Calculated properties

At the DD-PBE0 on HSE06 geometries level, a pair made of a vanadium-for-Si substitution and a C self-interstitial in 4H-silicon carbide (4H polytype, charge +2, spin 1/2, on the quasi-cubic site of Si, about Cs symmetry, nucleus: C with 1 C at 1.44 Å and 3 Si at 1.90 to 1.99 Å, 2.92 Å from the atom with the most spin) shows a ¹³C Fermi contact term a of -3.42 MHz, a ¹³C anisotropic hyperfine parameter b (A∥ = a + 2b) of 4.30 MHz and a local spin population from Voronoi analysis of 0.039 electrons. According to DFT-HSE06, Zn on C's site in C (Fd-3m) (charge 0, spin 1, about C2v symmetry, nucleus: C with 3 C at 1.49 to 1.50 Å and 1 Zn at 1.84 Å, with the most spin, mean of 2 alike) has a ¹³C Fermi contact term a of 35.7 MHz, a ¹³C anisotropic hyperfine parameter b (A∥ = a + 2b) of 25.6 MHz, a local spin population from Voronoi analysis of 0.420 electrons, a site-projected net spin of s character (PAW sphere) of 0.019 electrons and a PAW-sphere p spin population of the atom of 0.280 electrons.